Calculated properties

polar o-HfO2 (010) (bulk Pmn2_1, free-standing slab, 4 cation layers), clean slab, indexed to a 3.4 × 5.1 × 3.8 Å bulk cell / one-shot HSE06 on r2SCAN+rVV10 orbitals and geometries (remark: this method missed its lab check; the k-mesh can miss a band edge) / depth of the bulk valence band maximum below the average of the two surface vacuum levels: 9.17 eV
free-standing (110) slab of polar orthorhombic (Pca21) Hf0.5Zr0.5O2 with 10 cation layers, polar c axis, layer-by-layer Hf/Zr ordering, no adsorbates / one-shot HSE06 on r2SCAN+rVV10 orbitals and geometries (remark: not checked against measurements; the k-mesh can miss a band edge) / two-surface average ionization energy (IE): 6.58 eV / mean electron affinity of the two faces: 1.37 eV / calculated band-gap energy (counting any surface states): 5.2 eV
free-standing (111) slab of polar orthorhombic (Pca21) ZrO2 with 5 cation layers, polar axis ∥ c, 4 O_ads (peroxide)/46 Å² on each face / one-shot HSE06 on r2SCAN+rVV10 orbitals and geometries (remark: not checked against measurements; the k-mesh can miss a band edge) / ionization potential of the positively poled surface: 7.29 eV / ionization energy of the negative polar surface: 8.51 eV / electron affinity χ of the positively poled surface: 3.58 eV / χ (P⁻ surface): 4.80 eV / calculated band-gap energy (counting any surface states): 3.7 eV